Computed values

[MACE-MPA-0 (machine-learned potential)] tetragonal MnCuAl4 (I422), neutral manganese-on-aluminum antisite defect (Mn_{Al}), 24-atom supercell, elemental reference states: formation energy = 0.78 eV